Calculated properties

When MnPd4Te (I4/mmm, no. 139) is calculated with r²SCAN, the density is 9.36 g/cm³, the energy above competing phases is 101 meV/atom, the cohesive energy is 3.96 eV/atom and the states at Fermi level is 0.51 per eV per atom. We ran r2SCAN+rVV10 on CoGa2VTe6 (P2/m, no. 10) and found that its density is 6.40 g/cm³, its energy above competing phases is 90 meV/atom, its cohesive energy is 3.40 eV/atom and its states at Fermi level is 0.13 per eV per atom. When CuIr2O5 (C2/c, no. 15) is calculated with r²SCAN, the density is 10.11 g/cm³, the energy above competing phases is 207 meV/atom, the cohesive energy is 4.74 eV/atom and the states at Fermi level is 0.31 per eV per atom. When Ag2S2O5 (Imm2, no. 44) is calculated with r2SCAN+rVV10, the density is 4.73 g/cm³, the energy above competing phases is 171 meV/atom and the cohesive energy is 3.79 eV/atom. When Mg2Cr3VTe8 (R-3m) is calculated with r2SCAN+rVV10, the density is 5.45 g/cm³, the energy above competing phases is 49 meV/atom, the cohesive energy is 3.45 eV/atom and the states at Fermi level is 0.45 per eV per atom. We ran r²SCAN on HgSiI2F6 (P-1) and found that its density is 5.39 g/cm³, its energy above competing phases is -12 meV/atom and its cohesive energy is 3.49 eV/atom. Measurements on MnB (Pnma) find a density of 6.32 g/cm³ (X-ray). When FeB-type manganese monoboride (Pnma, no. 62) is calculated with r²SCAN, the density is 6.56 g/cm³, the energy above competing phases is -81 meV/atom, the cohesive energy is 5.18 eV/atom and the states at Fermi level is 0.19 per eV per atom. When InSi3N5 (P212121, no. 19) is calculated with r²SCAN, the density is 4.24 g/cm³, the energy above competing phases is 60 meV/atom and the cohesive energy is 5.44 eV/atom. When BeAl3B6O13(OH)3 (R3m, no. 160) is calculated with r²SCAN, the density is 3.41 g/cm³, the energy above competing phases is 40 meV/atom and the cohesive energy is 6.12 eV/atom. When Fe4S3 (P-1, no. 2) is calculated with r2SCAN+rVV10, the density is 4.27 g/cm³, the energy above competing phases is 102 meV/atom and the cohesive energy is 4.49 eV/atom. When Cr9Ga2Si (P42/mmc) is calculated with r²SCAN, the density is 6.85 g/cm³, the energy above competing phases is 88 meV/atom, the cohesive energy is 3.49 eV/atom and the states at Fermi level is 0.58 per eV per atom. When ScIrS3 (C2/m, no. 12) is calculated with r2SCAN+rVV10, the density is 5.88 g/cm³ and the cohesive energy is 5.50 eV/atom. When MgTa2N4 (P212121) is calculated with r²SCAN, the density is 8.57 g/cm³, the energy above competing phases is 26 meV/atom and the cohesive energy is 6.52 eV/atom. When Al2Si (Imma, no. 74) is calculated with r²SCAN, the density is 2.61 g/cm³, the energy above competing phases is 27 meV/atom, the cohesive energy is 3.92 eV/atom and the states at Fermi level is 0.25 per eV per atom. When SrCa4Si2 (I4/mmm, no. 139) is calculated with r²SCAN, the density is 2.10 g/cm³, the energy above competing phases is 17 meV/atom, the cohesive energy is 3.23 eV/atom and the states at Fermi level is 0.25 per eV per atom. We ran r²SCAN on Ba5CAs2 (P21) and found that its density is 4.51 g/cm³, its energy above competing phases is -9 meV/atom and its cohesive energy is 3.83 eV/atom. We ran r²SCAN on SrNi2B2 (Cmcm, no. 63) and found that its density is 5.02 g/cm³, its cohesive energy is 5.09 eV/atom and its states at Fermi level is 0.335 per eV per atom. When Mg12Co3Ru5 (R3, no. 146) is calculated with r²SCAN, the density is 4.99 g/cm³, the energy above competing phases is 61 meV/atom, the cohesive energy is 3.33 eV/atom and the states at Fermi level is 0.43 per eV per atom. We ran r²SCAN on CuInO (I4/mmm, no. 139) and found that its density is 6.62 g/cm³, its energy above competing phases is 514 meV/atom, its cohesive energy is 3.57 eV/atom and its states at Fermi level is 0.19 per eV per atom. When KSrMnRuO6 (F-43m) is calculated with r²SCAN, the density is 5.55 g/cm³, the energy above competing phases is 80 meV/atom and the cohesive energy is 4.87 eV/atom. When RbLa2C6O6N6Cl (P63/m, no. 176) is calculated with r2SCAN+rVV10, the density is 3.77 g/cm³, the energy above competing phases is -6 meV/atom and the cohesive energy is 6.13 eV/atom. When CoGa2Se3 (Pm, no. 6) is calculated with r2SCAN+rVV10, the density is 5.37 g/cm³, the energy above competing phases is 57 meV/atom, the cohesive energy is 3.71 eV/atom and the states at Fermi level is 0.15 per eV per atom. We ran r²SCAN on AlGe3MoN5 (P1, no. 1) and found that its density is 5.53 g/cm³, its energy above competing phases is 18 meV/atom, its cohesive energy is 5.00 eV/atom and its states at Fermi level is 0.04 per eV per atom. We ran r²SCAN on Pt4Ge5 (Pmn21, no. 31) and found that its density is 12.07 g/cm³, its energy above competing phases is 39 meV/atom, its cohesive energy is 5.08 eV/atom and its states at Fermi level is 0.27 per eV per atom.